Computed values

Q: What does r2SCAN meta-GGA give for an O vacancy near the interface of monoclinic HfO2(001) on amorphous SiO2 (4.8 Å into the amorphous SiO2 from interface 1, at a site bonded to 2 Si) (remark: one site in one model; shallow levels aren't counted)?
A: The stable charge state (EF at VBM of monoclinic HfO2) is 2 e and the q_stable (EF at CBM of m-HfO2) is 0.00 e.

Q: What does ωB97X-D3(BJ) give for gaseous Ta(SiCl3)Br4?
A: The total dipole moment is 0.70 D.

Task: estimate the harmonic transition-state theory on RPBE//rev-vdW-DF2 result for the reaction SiFI* → SiF* + I* on Si-terminated tetragonal WSi2(112) (remark: the surface itself rearranges; the saddle is mainly another motion than the bond's breaking).
Answer: log10 of the backward rate constant in site⁻¹ s⁻¹ at 300 °C and unit coverages 8.9

Q: What does ωB97M-V/SMD//B3LYP-D4 give for the intermediate in the aqueous oxidation of the Si-Ge bond of Si(OSiH3)2(GeH3)-GeH3 (a cluster model of SiGe under its native oxide) by peracetic acid (3 further explicit waters, etchant at 1 mol/L, multistep oxidation; at this point: adduct)?
A: The Si-Ge Wiberg bond order (bond to the leaving group) is 0.88, the IAO atomic charge at the Si centre is 1.12 e and the IAO partial charge of the leaving germanium atom is 0.16 e.

Q: What does PBEsol on r²SCAN geometries give for Sn migration by the vacancy mechanism in RuAl [Pm-3m] (on Ru's site, paired with a vacancy of Ru) (remark: not checked against measurements; may not be converged with the cell's size)?
A: The impurity–vacancy binding energy (positive if attractive) is 0.23 eV.

Q: What does rev-vdW-DF2 give for an adatom of Pt on free-standing monolayer 1T-SnS2?
A: The ground-state charge for electron chemical potential at midgap is 0.00 e.

Q: What does r2SCAN meta-GGA give for the undissociated screw dislocation in GaSb [No. 216] (Burgers vector 1/2⟨110⟩, line along ⟨110⟩, core structure: glide set, reconstructed with a double period, dipole array with cores 21 Å apart) (remark: not checked against measurements)?
A: The dislocation core energy per unit length (core radius rc = b) is 0.309 eV/Å, the dislocation energy per unit length, including core and elastic contributions is 0.640 eV/Å, the prelogarithmic factor Kb²/4π is 0.307 eV/Å and the ΔV/L of the dislocation is 3.2 Å³/Å.

Task: estimate the transition-state theory on HSE06-D3(BJ)//r²SCAN+rVV10 with a CCSD(T) cluster correction result for the reaction NH2* → NH* + H* (decomposition of an adsorbed fragment; the group's H moves to a surface C atom that is two bonds from its site) at two neighbouring top atoms (C-NH2 and bare C) on otherwise H-saturated 4H-SiC(000-1) (surface cell area 0.98 nm²) (remark: r2SCAN+rVV10 missed its lab check on barriers).
Answer: log10(k/s⁻¹) at 1100 °C 8.1, log10(k/s⁻¹) at 1350 °C 8.9 and log10(k/s⁻¹) at 1600 °C 9.4

Task: estimate the optB88-vdW//rev-vdW-DF2 result for a CH3CH2CH2CH3 surface species on NiSi(010) with Ni and Si in the outermost layer (axis lengths b < a < c) (remark: the same calculation in rev-vdW-DF2 missed its lab check on binding energies).
Answer: harmonic Gibbs free energy of adsorption at 10 Pa and 200 °C 0.62 eV, harmonic Gibbs free energy of adsorption at 10 Pa and 300 °C 0.85 eV and harmonic Gibbs free energy of adsorption at 10 Pa and 400 °C 1.07 eV

Task: estimate the ωB97M-V//ωB97X-D3(BJ) result for electron-impact ion-pair formation from gas-phase RuCl(CO)4 producing RuCl(CO)3⁻ and CO⁺ (remark: not checked against measurements).
Answer: thermochemical reaction threshold ΔE(0 K) 12.54 eV

Q: What does HSE06 on r²SCAN+rVV10 geometries give for 180° domain wall on (100) in ferroelectric orthorhombic Pca2_1 ZrO2 with N substituted for O at the wall (with the tetragonal pattern reversed and the polar layers in register, charge -1, defect at (0.25, 0.25, 0.25) of the non-polar parent's cell, 4-fold O site, one defect per 51 Å² of wall, wall moving with oxygen crossing the cation plane) (remark: not checked against measurements; uncorrected for its images' field, which can attract the wall)?
A: The energy barrier for the domain wall to step through the defect in the easier direction is 0.041 eV, the ΔE‡ of the domain-wall step through the defect, harder direction is 0.184 eV, the overall energy barrier for the domain wall to pass the defect, easier direction is 0.250 eV and the maximum cumulative energy rise as the domain wall passes the defect, harder direction is 0.252 eV.

Task: estimate the r²SCAN + spin-orbit coupling result for Al2PtHf6 [No. 189] (at the r2SCAN equilibrium geometry).
Answer: ρ₀λ product along a (constant mean free path approximation) 49.6 ×10⁻¹⁶ Ω m², (ρ₀λ)_c, constant mean free path 6.04 ×10⁻¹⁶ Ω m² and ρ·λ (constant-MFP model, with ρ taken as 3/Tr σ) 14.6 ×10⁻¹⁶ Ω m²

Task: estimate the LC-ωPBE-D3(BJ)/SMD//B3LYP-D4 result for the aqueous Si(OH)3-OSiH3 + F⁻ reaction (Si–O cleavage, SiO2 cluster model) (with 4 extra explicit water molecules and 1 M etchant, via an associative route) (remark: this method missed its lab check; the change with temperature is unreliable).
Answer: per-bond log10 TST rate (rate in s⁻¹) for 1 M etchant at T = 80 °C 1.4

Q: What does ωB97M-V//ωB97X-D3(BJ) give for the gas-phase electron-impact dissociative ionization HSCH2CH2SH + e⁻ → H⁺ + HSCHCH2SH + 2e⁻ (parent molecule: 1,2-ethanedithiol) (remark: not checked against measurements)?
A: The thermochemical reaction threshold ΔE(0 K) is 17.38 eV.

Q: What does PBEsol ΔSCF on r²SCAN+rVV10 geometries give for a C atom (in C10H9Ru; bonded to 2 C and Ru, and to 3 Ru of the surface) of the adsorbed product of the step RuCp2 → C10H9Ru* + H* (RuCp2 dissociates at a C-H bond of a ring) on bare Ru(0001) (coverage 0.99 per nm²) (remark: not checked against measurements; the product may have lower forms)?
A: The C 1s core-electron binding energy shift (ΔCEBE) from C attached to H, 2 C and Ru in an isolated RuCp2 molecule after adding the work function of the surface without adsorbate is -0.23 eV.

Q: What does HSE06 on r²SCAN geometries give for an O atom (neighbours In at 2.06 Å (which has 6 O), In at 2.07 Å (4 O), In at 2.25 Å (6 O); 2.73 Å from the defect) at an O vacancy (charge +1; the missing O was bonded to 1 In and 3 Zn; nearest metals In at 1.9 Å, Zn at 2.2 Å, Zn at 2.5 Å, Zn at 2.5 Å and In at 3.3 Å) in a-In-Zn-O (cation ratio In:Zn = 1:3) (remark: a learned potential made the glass; it may ionize in a larger cell; this form is never the stable one in HSE06)?
A: The s-like net spin within the atom's PAW radius is 0.009 electrons and the on-site p spin magnetisation within the PAW radius is 0.046 electrons.